C8H4Br2O2 in C2/c, monoclinic | r²SCAN+D3(BJ) | formation energy from the elements: -0.13 eV/atom
Ag2CuAlS4 in I-4, tetragonal | PET-MAD-S 1.6 (machine-learned potential) | formation energy from the elements: -0.50 eV/atom
In2SnTe in Pmn21 | GGA-PBEsol | formation energy from the elements: -0.07 eV/atom
CoCu7 in Fm-3m, cubic | r²SCAN (remark: not the ground state; doubtful) | formation energy from the elements: 0.07 eV/atom
CoReAs2 in P63/mmc, hexagonal | r²SCAN | formation energy from the elements: 0.03 eV/atom
TaW2Mo5 in P4/mmm | TPSS | formation energy from the elements: -0.07 eV/atom
KLiCdSe2 in C2/m, monoclinic | r²SCAN | formation energy from the elements: -1.18 eV/atom
Ir2Co2NiAl5 in C2/m, monoclinic | GGA-PBEsol | formation energy from the elements: -0.72 eV/atom
Y6NbS12 in R-3, rhombohedral | SOGGA (remark: doubtful: it includes the strain energy of another functional's geometry) | formation energy from the elements: -1.72 eV/atom
W3VSe8 in P-6m2 | HSE (remark: doubtful: it includes the strain energy of another functional's geometry) | formation energy from the elements: -0.68 eV/atom
Mg4Mo2N in I4/mmm | r²SCAN | formation energy from the elements: 0.35 eV/atom
K2CaPbBr6 in Fm-3m, cubic | HSE | formation energy from the elements: -1.71 eV/atom
C4H5N3Se5 in P-1, triclinic | r²SCAN+D3(BJ) | formation energy from the elements: 0.18 eV/atom
CdMg5S5Se in P3m1 | HSE | formation energy from the elements: -1.39 eV/atom
ordered W0.5Mo0.5S2 in Cm, monoclinic | RPA@r²SCAN | formation energy from the elements: -1.01 eV/atom
In2GeO in I-42d, tetragonal | HSE (remark: doubtful: it includes the strain energy of another functional's geometry) | formation energy from the elements: -0.45 eV/atom
Na2Zn2SbAs in P-4m2, tetragonal | r²SCAN | formation energy from the elements: -0.32 eV/atom
ZrPdCuTl in F-43m, cubic | OFR2 | formation energy from the elements: -0.30 eV/atom
Zn4Hg3Se3Te4 in R3m, rhombohedral | r²SCAN | formation energy from the elements: -0.43 eV/atom
Fe3CoPt4 in C2/m, monoclinic | MACE-MPA-0 (machine-learned potential) | formation energy from the elements: -0.21 eV/atom
Li3CrH6 in C2/m, monoclinic | GGA-PBEsol | formation energy from the elements: -0.23 eV/atom
Na2VS2F in C2/m, monoclinic | r²SCAN (remark: doubtful: it includes the strain energy of another functional's geometry) | formation energy from the elements: -1.85 eV/atom
Sn4Ta4TeSe3 in I4mm, tetragonal | rVV10 | formation energy from the elements: 0.02 eV/atom
Cs5CuAs2 in R-3m | GAM | formation energy from the elements: -0.10 eV/atom
Cu3TeF8 in C222, orthorhombic | GGA-PBEsol | formation energy from the elements: -1.44 eV/atom
HfCo5 in F-43m | GGA-PBEsol | formation energy from the elements: -0.16 eV/atom
Zn4HgS4Te in Cm, monoclinic | MACE-MPA-0 (machine-learned potential) | formation energy from the elements: -0.59 eV/atom
UPdSn in P6/mmm, hexagonal | optB86b-vdW | formation energy from the elements: -0.23 eV/atom
SnPt3S8 in C2/m, monoclinic | HSE (remark: doubtful: it includes the strain energy of another functional's geometry) | formation energy from the elements: -0.43 eV/atom
HfPtO4 in Cmmm, started as P2/m | vdW-DF-cx (remark: doubtful: it includes the strain energy of another functional's geometry) | formation energy from the elements: -2.15 eV/atom
NaAs4N3O6 in P6/mmm, hexagonal | r²SCAN+D3(BJ) | formation energy from the elements: -0.98 eV/atom
ScBiS3 in R3c | LDA (remark: doubtful: it includes the strain energy of another functional's geometry) | formation energy from the elements: -1.23 eV/atom